NaCl-type ZnSe
functional: DFT (r2SCAN)
magnetization M: 0.0 μB/atom

Fe2 H6 La1 (P6/mmm, no. 191)
functional: DFT (r2SCAN)
magnetization M: 0.0 μB/atom

(01-12) Mn2 Ni1 Pt1 Sb2 surface (R3m, no. 160)
functional: DFT (r2SCAN)
specific surface energy: 1.2 J/m^2

Cu4 P10 Sn1 (R3m, no. 160)
functional: DFT (r2SCAN)
enthalpy of formation: -0.2 eV atom⁻¹

Fe3 Ge1 Zr2 (P63/mmc, no. 194)
functional: r2SCAN+DMFT at 600 K with a fixed double counting, paramagnetic
DMFT-calculated electronic gap of the paramagnet: 0.0 eV
largest single-axis instantaneous local moment from dynamical mean-field theory: 2.03 μB
long-time μ_loc (DMFT): 1.09 μB

(11-1) Li1 P3 Si2 surface (Cc, no. 9)
functional: DFT (r2SCAN)
remark: may be polar
specific surface energy: 0.8 J/m^2

Ca3 Ge3 Ir2 (Cmcm, no. 63)
functional: DFT (r2SCAN)
crystallographic density Dx: 7.26 g/cm3
energy above the lowest-energy combination of other phases: 15 meV atom⁻¹
atomisation energy per atom: 4.75 eV atom⁻¹
total DOS at the Fermi energy: 0.41 per eV per atom

cristobalite-type BPO4 (I-4)
functional: diffusion Monte Carlo on cohesion (with LDA's fixed nodes)
cohesive energy E_coh from diffusion quantum Monte Carlo: 5.96 eV atom⁻¹

B1 Nb1 (R-3m, no. 166)
functional: DFT (r2SCAN)
crystallographic density Dx: 7.26 g/cm3
energy above the lowest-energy combination of other phases: 196 meV atom⁻¹
atomisation energy per atom: 6.97 eV atom⁻¹
total DOS at the Fermi energy: 0.29 per eV per atom
expt.: B1 Nb1 (orthorhombic, Cmcm): density 7.6 g/cm³ (calculated from the unit cell)

Ba3SrSb2O9 (P-1), (110) surface
functional: DFT (r2SCAN)
specific surface energy: 1.0 J/m^2

Ti4PdCu (Cmmm)
functional: DFT (r2SCAN)
bulk modulus B0: 142 GPa

Ca1 I4 Li2 (P4122, no. 91)
functional: r2SCAN+rVV10
magnetization M: 0.0 μB/atom

Ge1 O4 Ti1 (P2/c, no. 13)
functional: DFT (r2SCAN)
crystallographic density Dx: 5.27 g/cm3
energy above the lowest-energy combination of other phases: 30 meV atom⁻¹
atomisation energy per atom: 5.86 eV atom⁻¹

ThMoSi2 (Pnma)
functional: DFT (r2SCAN)
magnetization M: 0.0 μB/atom

(110) half-Heusler LiAlSi surface
functional: DFT (r2SCAN)
work function Φ: 3.9 eV

rucklidgeite (PbBi2Te4)
functional: vdW-DF-cx
enthalpy of formation: -0.3 eV atom⁻¹
expt.: formation enthalpy -168.5 kJ/mol (298 K)

Na3 Sb1 Te3 (P213, no. 198)
functional: DFT (r2SCAN)
average volume per atom: 32 Å^3/atom

(100) calcium-ferrite-type CaGa2O4 surface (Pnma, no. 62)
functional: DFT (r2SCAN)
VBM depth below vacuum: 4.4 eV

Mn1 Ni1 V2 (Fm-3m, no. 225), double counting: fixed, bands: pbesol, kelvin: 600
functional: PBEsol+DMFT at 600 K with a fixed double counting
magnetic-ion PDOS normalized to the total DOS at the poorer DMFT gap edge (0 when the gap is absent or determined by a wide band): 0.00 %

N1 Ti1 Zr2 (Immm, no. 71)
functional: DFT (r2SCAN)
crystallographic density Dx: 5.99 g/cm3
energy above the lowest-energy combination of other phases: 31 meV atom⁻¹
atomisation energy per atom: 6.25 eV atom⁻¹
total DOS at the Fermi energy: 0.60 per eV per atom

(10-1) Cr1 F4 Na2 surface (P21/c, no. 14)
functional: DFT (r2SCAN)
specific surface energy: 0.3 J/m^2

Hf2ReCo3 (P63/mmc)
functional: DFT (r2SCAN)
crystallographic density Dx: 13.78 g/cm3
energy above the lowest-energy combination of other phases: 42 meV atom⁻¹
atomisation energy per atom: 6.03 eV atom⁻¹
total DOS at the Fermi energy: 0.77 per eV per atom

(100) Al1 W2 surface (P42/mnm, no. 136)
functional: DFT (r2SCAN)
specific surface energy: 2.9 J/m^2

Cu4 Hf1 Mg1 (F-43m, no. 216)
functional: DFT (r2SCAN)
magnetization M: 0.0 μB/atom